Simulation summary

PBEsol predicts that MgHgCd (I4mm) has a volume of 21 Å³/atom.
HSE06 gives LiSr2MnH6 (P-3m1) a calculated least direct gap of 2.99 eV.
LDA gives BaGe(BO3)2 (R-3) (compare: mixture) a volume in LDA of 11.31 Å³ per atom and a formation energy in LDA of -2.695 eV per atom.
an optimally tuned hybrid (PBE-based) predicts that K2TlAs5S9 (P1) has a tuned share of exact exchange at short range of 31.2 % and a spread of the Wannier function that it's tuned on of 2.16 Å².
HSE06 gives mercury(II) tungstate (HgWO4) (I41/a) a calculated least direct gap of 3.58 eV.
PBEsol predicts that CaLuPd2 (Fm-3m) has a volume of 20 Å³/atom.
r2SCAN gives zinc silicate-I a static dielectric constant of 7. Experimentally, Zn2SiO4 (R-3) has a static permittivity of 6.6 (willemite, ceramic, at microwave frequency).
optB86b-vdW predicts that KAgBr2 (R-3m) has a net magnetic moment of 0.0 μB/atom.
PBEsol gives Li3Cu2P2 (P-4m2) a volume of 12 Å³/atom.
LDA predicts that lithium aluminum oxide (LiAlO2) (P63mc) has a depth of absorption at 30.4 nm by TDDFT of 26.5 nm, a depth of absorption at 58.4 nm by TDDFT of 5.6 nm, a reflectance at 30.4 nm by TDDFT of 0.71 % and a reflectance at 58.4 nm by TDDFT of 30.2 %.
r2SCAN+rVV10 gives Re3SnSbAs5 (Cmce) a formation energy of -0.1 eV/atom.
HSE06 predicts that Cs2BiReO6 (R3m) has a calculated band gap of 3.2 eV.
PBE predicts that NaGa2 (P4/nmm) has a density of 4.07 g/cm³, a cohesive energy of 2.22 eV/atom and a states at Fermi level of 0.32 per eV per atom.
r2SCAN predicts that Ba2Ni2S (P63/mmc) has a transmittance of daylight through a film 200 nm thick of 0.0 %.
PBEsol predicts that YZr2 (P6/mmm) has a formation energy of 0.1 eV/atom.
HSE06 predicts that full-Heusler Na2TlSb has a calculated band gap of 0.8 eV.
r2SCAN predicts that germanium(II) chloride (GeCl2) (Pnma) has an electronic permittivity of 3.89, a lowest optical vibration at Γ of 25 cm⁻¹ and a highest vibration at Γ, with the longitudinal shift of 335 cm⁻¹.
r2SCAN+rVV10 gives Li6MgO (R-3m) a volume of 16 Å³/atom.
PBEsol predicts that Nb12AlSiSb2 (Fm-3) has a shear modulus of 71 GPa and a Young's modulus of 189 GPa.
HSE06 gives LiSnP (R3m) a calculated least direct gap of 1.98 eV.
r2SCAN predicts that Sc2H2S (P-3m1) has a net magnetic moment of 0.0 μB/atom.
r2SCAN gives LaAu2Si2 (I4/mmm) a formation energy of -0.6 eV/atom.
r2SCAN, of the electrons alone, at long wavelengths predicts that molybdenum dibromide dioxide (MoO2Br2) (Cc) has a birefringence of 0.263 and a refractive index of 2.308.
a calculation of effective masses (r2SCAN on HSE06's structure, without spin-orbit coupling) gives Ba2HfS4 (I4/mmm) (remark: or more) an electron mass in the heaviest direction of 50 mₑ.